rev-vdW-DF2 run on reaction Rh(C2H4)2(acac)* → Rh(C2H4)2* + acac* on Rh(211) precovered with 1.7 acac per nm², 1.78 nm² cell, acac: acetylacetonate (remark: a lower path may have been missed; DFT didn't follow the whole path) finished: Rh-O bond length in the transition state (breaking bond) = 2.81 Å, abs(ν_imag) at the TS, rigid slab = 59 cm⁻¹, net QTAIM charge on the adsorbate in the transition state = -0.49 e, ΔZPE‡ (forward) = -0.18 eV